{"formula": "tetragonal SrTiO3", "sg": "I4/mcm", "case": "vacancy of Sr next to interstitial H, charge -1, atom: Sr with 12 O at 2.67 to 2.86 Å, 3.9 Å from the defect", "xc": "HSE06 ΔSCF on r²SCAN geometries", "remark": "such values missed their lab check, which had only other elements", "core-level Sr 3d binding-energy shift (relative to the perfect crystal) [eV]": 0.09}